Simulation summary

r2SCAN gives RhTi<sub>5</sub>S<sub>10</sub> (rhodium titanium sulfide) (P-1) an E<sub>f</sub> of -1.44 eV/atom.
r2SCAN gives Ba<sub>4</sub>VN<sub>4</sub> (barium vanadium nitride) (P-1) an E<sub>f</sub> of -1.04 eV/atom.
r²SCAN+rVV10 predicts that Cs<sub>2</sub>MgSnS<sub>4</sub> (cesium magnesium tin sulfide) (I-4) has an E<sub>f</sub> of -1.26 eV/atom.
r²SCAN+U predicts that V4(P4O13)(PO4)(P2O7) (P-1) has an E<sub>f</sub> of -2.50 eV/atom.
r2SCAN predicts that LaCeNiSe4 (P21/m) has an E<sub>f</sub> of -1.67 eV/atom.
r2SCAN predicts that Pt<sub>2</sub>InSn intermetallic (Pmmn) has an E<sub>f</sub> of -0.63 eV/atom.
r2SCAN gives Ti<sub>3</sub>Ni<sub>2</sub>Pd intermetallic (P4/mmm) an E<sub>f</sub> of -0.40 eV/atom.
r²SCAN+rVV10 predicts that P<sub>5</sub>N<sub>6</sub>H<sub>5</sub>Cl<sub>8</sub>O<sub>2</sub> (P-1) has an E<sub>f</sub> of -0.84 eV/atom.
r²SCAN+rVV10 gives Na3Pm2AcSe6 (C2/m) an E<sub>f</sub> of -1.97 eV/atom.
r2SCAN predicts that Ca<sub>2</sub>LaPt intermetallic (Cmcm) has an E<sub>f</sub> of -0.64 eV/atom.
r2SCAN gives Ba<sub>2</sub>Zn<sub>6</sub>In intermetallic (P-3m1) an E<sub>f</sub> of -0.21 eV/atom.
r²SCAN+rVV10 gives Tl2Pb3US6 (C2/m) an E<sub>f</sub> of -0.89 eV/atom.
r²SCAN+rVV10 gives C<sub>24</sub>H<sub>16</sub>Cl<sub>4</sub>Cu<sub>2</sub>FeN<sub>8</sub> (P-1) an E<sub>f</sub> of 0.02 eV/atom.
r2SCAN predicts that Pd<sub>3</sub>NiTi<sub>2</sub>ZrAs<sub>4</sub> (Pm) has an E<sub>f</sub> of -0.78 eV/atom.
r²SCAN+rVV10 predicts that TlPdNpS<sub>3</sub> (thallium palladium neptunium sulfide) (P2<sub>1</sub>/m) has an E<sub>f</sub> of -1.09 eV/atom.
r2SCAN predicts that K4RaH6 (Cmcm) has an E<sub>f</sub> of -0.32 eV/atom.
r²SCAN+rVV10 predicts that Na3Pa2PuTe6 (C2/m) has an E<sub>f</sub> of -1.17 eV/atom.
r²SCAN+rVV10 predicts that Ba<sub>2</sub>SrAl<sub>2</sub>Sb<sub>4</sub> (barium strontium aluminum antimonide) (C2/m) has an E<sub>f</sub> of -0.92 eV/atom.
r2SCAN predicts that EuTl<sub>2</sub>Sn intermetallic (Cmcm) has an E<sub>f</sub> of -0.39 eV/atom.
r²SCAN+rVV10 gives Hg<sub>3</sub>H<sub>2</sub>As<sub>2</sub>O<sub>8</sub> (C2/c) an E<sub>f</sub> of -1.02 eV/atom.
r²SCAN+rVV10 predicts that Ca<sub>2</sub>BiAs<sub>2</sub> (calcium bismuth arsenide) (P4/mbm) has an E<sub>f</sub> of -0.94 eV/atom.
r²SCAN+rVV10 gives C<sub>14</sub>H<sub>6</sub>CuN<sub>7</sub> (C222<sub>1</sub>) an E<sub>f</sub> of 0.23 eV/atom.
r2SCAN predicts that Ba12Pt2Au5 (C2/m) has an E<sub>f</sub> of -0.62 eV/atom.
r²SCAN+rVV10 predicts that C<sub>20</sub>H<sub>22</sub>N<sub>2</sub>O<sub>10</sub> (P-1) has an E<sub>f</sub> of -0.44 eV/atom.